We ran r2SCAN+rVV10 on Cs$_{12}$Cd$_6$Te$_{11}$ (Cm) and found that its density is 4.67 g/cm³, its energy above competing phases is 37 meV/atom and its cohesive energy is 2.58 eV/atom. When a (1$\bar{1}$1)-oriented surface of LiCrF$_6$ (R$\bar{3}$) is calculated with r2SCAN+U+rVV10, the ionization energy is 8.9 eV. We ran r2SCAN on LiZnAsO$_4$ (Pnma) and found that its density is 4.61 g/cm³, its energy above competing phases is 29 meV/atom and its cohesive energy is 4.18 eV/atom. We ran r2SCAN on the (221) surface of VRh3 (Pm-3m) and found that its surface energy is 2.7 J/m2.